Computed values

According to r²SCAN on HSE06 geometries, a complex of N at an interstitial site and substitutional Sn on the Hf site (N(i)–Sn(Hf)) in m-HfO2 (charge 0, spin 1/2, about C1 symmetry, nucleus: Hf with 7 O at 2.10 to 2.26 Å and 1 N at 2.25 Å, 2.25 Å from the atom with the most spin) has a net spin on the atom (in its Voronoi cell) of 0.003 electrons.
At the DD-PBE0 on HSE06 geometries level, substitutional Be on the C site (Be(C)) in 4H-SiC (4H polytype, charge +1, spin 3/2, on the quasi-cubic site of C, about C3v symmetry, nucleus: Si with 3 C at 1.85 Å and 1 Be at 2.11 Å, 2.11 Å from the atom with the most spin) (remark: this charge is never the stable one) shows a net spin on the atom (in its Voronoi cell) of 0.224 electrons.
According to PBEsol on HSE06 geometries, Te on Si's site next to interstitial O in diamond cubic Si (Fd-3m) (charge +1, spin 1/2, about Cs symmetry, nucleus: Si with 3 Si at 2.32 to 2.35 Å and 1 Te at 2.68 Å, with the most spin, mean of 2 alike) (remark: probably depends on the cell's size) has a net spin on the atom (in its Voronoi cell) of 0.092 electrons.